Simulation summary

Na2Au2UTe4 (C2/m, No. 12), recoil-free γ-ray resonance absorption by gold-197; r²SCAN+rVV10; Mössbauer quadrupole splitting of gold 0.77 mm/s; V_zz at the Au nucleus 7.13 ×10²¹ V/m²; Au-site field-gradient asymmetry parameter 0.31
Sc3IrGaAl2Ge2 (Amm2, No. 38), recoil-free γ-ray resonance absorption by iridium-193; r2SCAN; Mössbauer quadrupole splitting of iridium -0.73 mm/s; V_zz at the Ir nucleus -4.38 ×10²¹ V/m²; Ir-site field-gradient asymmetry parameter 0.68
Y3NiIr2Al3 (P-62m, No. 189), recoil-free γ-ray resonance absorption by iridium-193; r2SCAN; Mössbauer quadrupole splitting of iridium 4.16 mm/s; V_zz at the Ir nucleus 27.0 ×10²¹ V/m²; Ir-site field-gradient asymmetry parameter 0.00
RbAu2In2 (C2/m, No. 12), recoil-free γ-ray resonance absorption by gold-197; r2SCAN; Mössbauer quadrupole splitting of gold 2.87 mm/s; V_zz at the Au nucleus 27.1 ×10²¹ V/m²; Au-site field-gradient asymmetry parameter 0.05